| crystal | symmetry | system | theory | remark | result |
|---|---|---|---|---|---|
| nitrided SiO2/4H-SiC(11-20) | - | Si atom (bonded to 4 O at 1.60 to 1.63 Å; 5.6 Å into the amorphous SiO2 from the interface) in a stack | PBEsol ΔSCF on HSE06 geometries | atoms' shifts narrowly missed their lab check; one small model of the interface; the frozen core made Si's shifts 12% too large in test molecules; includes this model's interface dipole | core-level Si 2p binding-energy shift (relative to the mean line inside the 4H-SiC) 2.58 eV; initial-state part of the Si 2p shift (relative to the mean line inside the 4H-SiC) 0.99 eV; final-state (screening) part of the Si 2p shift (relative to the mean line inside the 4H-SiC) 1.59 eV |
| SiO2/relaxed Si0.25Ge0.75(001) | - | Si atom (bonded to 2 O at 1.62 to 1.65 Å and 2 Ge at 2.32 to 2.37 Å; 0.9 Å into the Si0.25Ge0.75 from the interface) in a stack | PBEsol ΔSCF on HSE06 geometries | atoms' shifts narrowly missed their lab check; one small model of the interface; the alloy is an ordered stand-in; the frozen core made Si's shifts 12% too large in test molecules | core-level Si 2p binding-energy shift (relative to the mean line inside the Si0.25Ge0.75) 1.32 eV; initial-state part of the Si 2p shift (relative to the mean line inside the Si0.25Ge0.75) 0.63 eV; final-state (screening) part of the Si 2p shift (relative to the mean line inside the Si0.25Ge0.75) 0.69 eV |
| SiO2 on the (001) surface of Si0.75Ge0.25 constrained in plane to the silicon lattice | - | Si atom (bonded to 4 O at 1.61 to 1.63 Å; 5.2 Å from the defect's centre; 1.4 Å into the amorphous SiO2 from the interface) at interstitial H (charge -1; 0.7 Å into the amorphous SiO2 from the interface) in a stack | HSE06 ΔSCF | atoms' shifts narrowly missed their lab check; one small model of the interface; the alloy is an ordered stand-in; the frozen core made Si's shifts 12% too large in test molecules; includes this model's interface dipole | core-level Si 2p binding-energy shift (relative to the mean line inside the Si0.75Ge0.25 without the defect) 3.39 eV |
| zinc-blende SiGe | F-43m | interstitial F next to interstitial H, an ordered alloy, charge 0, atom: Si with 1 F at 1.71 Å, 1 H at 1.75 Å and 3 Ge at 2.39 to 2.40 Å, 1.7 Å from the defect | PBEsol ΔSCF on r²SCAN geometries | such values missed their lab check; one k-point can split like atoms by about 0.3 eV; the frozen core may make Si's shifts 10 to 20% too large | core-level Si 2p binding-energy shift (relative to the perfect crystal) 0.63 eV |